Calculated properties

formula  functional  distance to the nearest Mg atom (at the easiest hop's saddle) [Å]  height above the clean surface's outermost atom (at the easiest hop's saddle) [Å]  magnitude of its Hirshfeld spin moment (at the easiest hop's saddle) [μB]
a single W adatom on Mg(0001)  r2SCAN+rVV10  2.77  1.90  4.32